r2SCAN run on tungsten phosphide W3P [I-42m] finished: net magnetization = 0.0 μ_B/atom
r²SCAN+rVV10 run on sodium lithium gallium iodide Na2LiGa3I12 [I-4] finished: net magnetization = 0.0 μ_B/atom
HSE06 run on lithium zinc scandium oxide LiZn2ScO4 [R-3m] finished: net magnetization = 0.0 μ_B/atom
r2SCAN run on LiLuTl2 intermetallic [P4/mmm] (remark: the magnetic order is undecided) finished: net magnetization = 0.1 μ_B/atom
r2SCAN run on Lu3Y7In6 intermetallic [P-62m] finished: net magnetization = 0.0 μ_B/atom
r2SCAN run on BaBrO3Ta [Cmc21] finished: net magnetization = 0.0 μ_B/atom
r²SCAN+rVV10 run on lanthanum platinum aluminum silicide LaPtAlSi [Cmcm] finished: net magnetization = 0.0 μ_B/atom
r2SCAN run on thallium calcium oxide Tl2CaO4 [Cmcm] finished: net magnetization = 0.0 μ_B/atom
r2SCAN run on LiLa2Ga intermetallic [Fm-3m] finished: net magnetization = 0.0 μ_B/atom
PBEsol run on LiV4N5 [C2/m] finished: net magnetization = 0.0 μ_B/atom
HSE06+D3 run on AlGeSe [R-3m] finished: net magnetization = 0.0 μ_B/atom
PBEsol run on scandium aluminum germanide Sc2AlGe [Fm-3m] finished: net magnetization = 0.0 μ_B/atom